Task: estimate the AM05 result for Cd at the Zn position in tetragonal LiZn$_{2}$GaS$_{4}$ in No. 121 (1 in 8) (remark: doubtful: it includes the strain energy of another functional's geometry).
Answer: substitutional energy 0.2 eV

Q: What does BEEF-vdW give for Co at the Ni position in tetragonal Ti$_{2}$NiB$_{2}$ in No. 127 (1 in 8) (remark: doubtful: it includes the strain energy of another functional's geometry)?
A: The substitutional energy is -0.3 eV.

Q: What does r2SCAN give for Ti at the In position in rhombohedral InAl$_{3}$P$_{4}$ in No. 160 (1 in 4)?
A: The substitutional energy is -0.3 eV.

Task: estimate the r2SCAN-L result for Pd at the Ta position in rock-salt TaC in No. 225 (1 in 16) (remark: doubtful: it includes the strain energy of another functional's geometry).
Answer: substitutional energy 4.8 eV

Task: estimate the r2SCAN+rVV10 result for B at the Si position (site 8 of 9) in monoclinic Sn$_{6}$GeSi$_{9}$ in No. 8 (1 in 27).
Answer: substitutional energy 1.2 eV

Q: What does MACE-MPA-0 (machine-learned potential) give for P at the Sb position in trigonal Ba$_{6}$PtSb$_{2}$ in No. 157 (1 in 6)?
A: The substitutional energy is 0.4 eV.

Q: What does HSE06 give for Bi at the Zn position (site 1 of 3) in tetragonal MgCdZn$_{6}$S$_{8}$ in No. 111 (1 in 12) (remark: doubtful: the run may have ended in a false, metastable or unconverged electronic or spin state)?
A: The substitutional energy is 3.9 eV.

Task: estimate the PBEsol result for Sb at the Se position in orthorhombic MgCd$_{2}$SSe$_{2}$ in No. 44 (1 in 10).
Answer: substitutional energy 2.6 eV

Q: What does HSE06+D3(BJ) give for Se substituting for Br in PtBr2I2 in C2/m (1 in 10)?
A: The substitutional energy is 1.7 eV.

Task: estimate the SevenNet-0 (machine-learned potential) result for Ir at the Bi position (site 2 of 2) in rhombohedral BaBiO$_{3}$ in No. 148 (1 in 8).
Answer: substitutional energy 1.1 eV

Q: What does PET-OMat-S+D3(BJ) (machine-learned potential) give for Ni substituting for Rh in RhAsS in Pca21 (1 in 8)?
A: The substitutional energy is 1.0 eV.

Task: estimate the HSE06 result for Sn on a lattice site in trigonal Te in No. 152 (1 in 27) (remark: doubtful: it includes the strain energy of another functional's geometry).
Answer: substitutional energy 0.6 eV

Q: What does PBEsol give for P at the As position in tetragonal BaRh$_{2}$GaAs in No. 107 (1 in 5)?
A: The substitutional energy is -0.6 eV.

Task: estimate the r2SCAN result for Pb substituting for In (site 2 of 2) in In3Ga2AlAs6 in P2 (1 in 6) (remark: doubtful).
Answer: substitutional energy 1.4 eV

Q: What does HSE06 give for Al at the Zn position in triclinic PbSn$_{2}$ZnS$_{4}$ in No. 1 (1 in 4) (remark: doubtful: it includes the strain energy of another functional's geometry)?
A: The substitutional energy is 0.0 eV.

Task: estimate the r2SCAN result for Ni at the Pt position in tetragonal HfRhPtZn in No. 119 (1 in 8).
Answer: substitutional energy 1.4 eV

Q: What does r2SCAN+D3(BJ) give for Rh at the Pt position (site 1 of 2) in trigonal VPt$_{3}$S$_{8}$ in No. 164 (1 in 9)?
A: The substitutional energy is 0.0 eV.

Task: estimate the HSE06 result for Sb at the Pb position in inverse perovskite Ba$_{3}$PbO (1 in 7) (remark: doubtful: it includes the strain energy of another functional's geometry).
Answer: substitutional energy -0.8 eV

Q: What does MACE-MPA-0 (machine-learned potential) give for Tl at the In position (2-fold site) in monoclinic In$_{2}$SnBi$_{2}$ in No. 12 (1 in 12) (remark: doubtful)?
A: The substitutional energy is -0.1 eV.

Task: estimate the PBEsol result for Sn at the Ga position (4-fold site) in rhombohedral Ba$_{6}$Ga$_{5}$N in No. 167 (1 in 10).
Answer: substitutional energy -0.4 eV

Q: What does r2SCAN give for Pb at the In position (11-fold site) in tetragonal ZrPtIn$_{5}$ in No. 123 (1 in 20)?
A: The substitutional energy is 0.9 eV.

Task: estimate the HSE06 result for P at the Se position (site 2 of 2) in orthorhombic Zn$_{2}$SeTe in No. 25 (1 in 6) (remark: doubtful: it includes the strain energy of another functional's geometry).
Answer: substitutional energy 2.3 eV

Task: estimate the r2SCAN result for Ga substituting for Fe in L12 Fe3Pt in Pm-3m (1 in 24) (remark: doubtful: the cells may differ in a second way, such as a distortion that only some of them made, so their differences needn't come from the stated change).
Answer: substitutional energy -0.9 eV

Q: What does PBEsol give for Ge substituting for In (site 2 of 2) in InGaSb2 in R3m (1 in 8)?
A: The substitutional energy is 0.7 eV.